Calculated properties

| compound | space group | functional | result |
|---|---|---|---|
| Ba4AgZr3O12 | Im-3m | r2SCAN | imaginary part of the interband dielectric function at 3 eV 2.2; imaginary part of the interband dielectric function at 5 eV 0.32 |
| CaCoP | C2/m | r2SCAN | imaginary part of the interband dielectric function at 3 eV 5.4; imaginary part of the interband dielectric function at 5 eV 6.0 |
| Th2OsI2 | R-3m | r2SCAN+rVV10 | imaginary part of the interband dielectric function at 3 eV 12; imaginary part of the interband dielectric function at 5 eV 11 |
| tetragonal PaIrAl5 | P4/mmm | r2SCAN | imaginary part of the interband dielectric function at 3 eV 11; imaginary part of the interband dielectric function at 5 eV 11 |
| Ni2PtSb | P4/mmm | r2SCAN | imaginary part of the interband dielectric function at 0.5 eV 34; imaginary part of the interband dielectric function at 0.75 eV 27; imaginary part of the interband dielectric function at 1 eV 23; imaginary part of the interband dielectric function at 1.25 eV 28; imaginary part of the interband dielectric function at 1.5 eV 48; imaginary part of the interband dielectric function at 2 eV 26 |
| HfNb3Ga2C2 | P3m1 | r2SCAN | imaginary part of the interband dielectric function at 3 eV 18; imaginary part of the interband dielectric function at 5 eV 11 |
| trigonal LaScAg2Sn2 | P3m1 | r2SCAN | imaginary part of the interband dielectric function at 3 eV 13; imaginary part of the interband dielectric function at 5 eV 10 |
| tetragonal TaPdPtCu | I-4m2 | r2SCAN | imaginary part of the interband dielectric function at 0.5 eV 49; imaginary part of the interband dielectric function at 0.75 eV 36; imaginary part of the interband dielectric function at 1 eV 33; imaginary part of the interband dielectric function at 1.25 eV 28; imaginary part of the interband dielectric function at 1.5 eV 24; imaginary part of the interband dielectric function at 2 eV 20 |
| tetragonal MgRh2Si2 | I4/mmm | r2SCAN | imaginary part of the interband dielectric function at 0.5 eV 25; imaginary part of the interband dielectric function at 0.75 eV 26; imaginary part of the interband dielectric function at 1 eV 26; imaginary part of the interband dielectric function at 1.25 eV 19; imaginary part of the interband dielectric function at 1.5 eV 14; imaginary part of the interband dielectric function at 2 eV 22 |
| tetragonal Y2Au4AlSi3 | P-4m2 | r2SCAN | imaginary part of the interband dielectric function at 3 eV 16; imaginary part of the interband dielectric function at 5 eV 8.0 |
| hexagonal Sc3Zr2Sb3 | P63/mcm | r2SCAN | imaginary part of the interband dielectric function at 0.5 eV 39; imaginary part of the interband dielectric function at 0.75 eV 29; imaginary part of the interband dielectric function at 1 eV 33; imaginary part of the interband dielectric function at 1.25 eV 27; imaginary part of the interband dielectric function at 1.5 eV 16; imaginary part of the interband dielectric function at 2 eV 13 |
| monoclinic La4Ir2Cu | C2/m | r2SCAN | imaginary part of the interband dielectric function at 0.5 eV 67; imaginary part of the interband dielectric function at 0.75 eV 45; imaginary part of the interband dielectric function at 1 eV 34; imaginary part of the interband dielectric function at 1.25 eV 26; imaginary part of the interband dielectric function at 1.5 eV 19; imaginary part of the interband dielectric function at 2 eV 13 |
| tetragonal Ca2Pd4InSi3 | P-4m2 | r2SCAN | imaginary part of the interband dielectric function at 0.5 eV 69; imaginary part of the interband dielectric function at 0.75 eV 60; imaginary part of the interband dielectric function at 1 eV 33; imaginary part of the interband dielectric function at 1.25 eV 23; imaginary part of the interband dielectric function at 1.5 eV 17; imaginary part of the interband dielectric function at 2 eV 13 |
| orthorhombic Ru3AlGe2 | Cmmm | r2SCAN | imaginary part of the interband dielectric function at 0.5 eV 45; imaginary part of the interband dielectric function at 0.75 eV 11; imaginary part of the interband dielectric function at 1 eV 4.7; imaginary part of the interband dielectric function at 1.25 eV 3.2; imaginary part of the interband dielectric function at 1.5 eV 4.2; imaginary part of the interband dielectric function at 2 eV 10 |
| orthorhombic Ti2TaW | Imma | r2SCAN | imaginary part of the interband dielectric function at 0.5 eV 75; imaginary part of the interband dielectric function at 0.75 eV 53; imaginary part of the interband dielectric function at 1 eV 32; imaginary part of the interband dielectric function at 1.25 eV 24; imaginary part of the interband dielectric function at 1.5 eV 22; imaginary part of the interband dielectric function at 2 eV 17 |
| tetragonal YFeCoB2 | I-4m2 | r2SCAN | imaginary part of the interband dielectric function at 3 eV 8.3; imaginary part of the interband dielectric function at 5 eV 8.8 |
| orthorhombic Sr4Ni | Cmce | r2SCAN+rVV10 | imaginary part of the interband dielectric function at 0.5 eV 67; imaginary part of the interband dielectric function at 0.75 eV 46; imaginary part of the interband dielectric function at 1 eV 28; imaginary part of the interband dielectric function at 1.25 eV 21; imaginary part of the interband dielectric function at 1.5 eV 14; imaginary part of the interband dielectric function at 2 eV 8.4 |
| monoclinic Ag5Ga7 | C2/m | r2SCAN | imaginary part of the interband dielectric function at 3 eV 9.8; imaginary part of the interband dielectric function at 5 eV 3.1 |
| Sc4Pt7Ga6 | Im-3m | r2SCAN | imaginary part of the interband dielectric function at 0.5 eV 36; imaginary part of the interband dielectric function at 0.75 eV 19; imaginary part of the interband dielectric function at 1 eV 20; imaginary part of the interband dielectric function at 1.25 eV 19; imaginary part of the interband dielectric function at 1.5 eV 34; imaginary part of the interband dielectric function at 2 eV 20 |
| β-MoB2 | R-3m | r2SCAN | imaginary part of the interband dielectric function at 3 eV 15; imaginary part of the interband dielectric function at 5 eV 12 |
| Sc6Ru2Bi | Immm | r2SCAN | imaginary part of the interband dielectric function at 0.5 eV 52; imaginary part of the interband dielectric function at 0.75 eV 43; imaginary part of the interband dielectric function at 1 eV 36; imaginary part of the interband dielectric function at 1.25 eV 29; imaginary part of the interband dielectric function at 1.5 eV 26; imaginary part of the interband dielectric function at 2 eV 19 |
| tetragonal Mg4Ni3Cu | P4/mmm | r2SCAN | imaginary part of the interband dielectric function at 3 eV 13; imaginary part of the interband dielectric function at 5 eV 4.1 |
| MgNiBi | P4/nmm | r2SCAN | imaginary part of the interband dielectric function at 0.5 eV 25; imaginary part of the interband dielectric function at 0.75 eV 25; imaginary part of the interband dielectric function at 1 eV 18; imaginary part of the interband dielectric function at 1.25 eV 9.9; imaginary part of the interband dielectric function at 1.5 eV 7.4; imaginary part of the interband dielectric function at 2 eV 10 |
| orthorhombic Ti5TaRu6 | Immm | r2SCAN | imaginary part of the interband dielectric function at 3 eV 29; imaginary part of the interband dielectric function at 5 eV 16 |
| orthorhombic TiSnSb | Fddd | r2SCAN | imaginary part of the interband dielectric function at 0.5 eV 62; imaginary part of the interband dielectric function at 0.75 eV 46; imaginary part of the interband dielectric function at 1 eV 34; imaginary part of the interband dielectric function at 1.25 eV 29; imaginary part of the interband dielectric function at 1.5 eV 29; imaginary part of the interband dielectric function at 2 eV 25 |
| tetragonal MgFe4Al8 | I4/mmm | r2SCAN | imaginary part of the interband dielectric function at 3 eV 16; imaginary part of the interband dielectric function at 5 eV 12 |
| TaNb15 | Cmmm | r2SCAN | imaginary part of the interband dielectric function at 3 eV 19; imaginary part of the interband dielectric function at 5 eV 22 |
| rhombohedral Ba2Sr2Sn15 | R-3m | r2SCAN | imaginary part of the interband dielectric function at 3 eV 13; imaginary part of the interband dielectric function at 5 eV 3.7 |
| orthorhombic SrAuZn2Si | Imm2 | r2SCAN | imaginary part of the interband dielectric function at 0.5 eV 25; imaginary part of the interband dielectric function at 0.75 eV 16; imaginary part of the interband dielectric function at 1 eV 14; imaginary part of the interband dielectric function at 1.25 eV 12; imaginary part of the interband dielectric function at 1.5 eV 19; imaginary part of the interband dielectric function at 2 eV 17 |
| hexagonal CaMg6Ag4 | P-6m2 | r2SCAN | imaginary part of the interband dielectric function at 3 eV 5.0; imaginary part of the interband dielectric function at 5 eV 2.2 |
| orthorhombic TiNb5Mo6 | Immm | r2SCAN | imaginary part of the interband dielectric function at 0.5 eV 87; imaginary part of the interband dielectric function at 0.75 eV 43; imaginary part of the interband dielectric function at 1 eV 33; imaginary part of the interband dielectric function at 1.25 eV 29; imaginary part of the interband dielectric function at 1.5 eV 22; imaginary part of the interband dielectric function at 2 eV 20 |
| tetragonal SrAu2InAl | P4/nmm | r2SCAN | imaginary part of the interband dielectric function at 3 eV 4.3; imaginary part of the interband dielectric function at 5 eV 5.2 |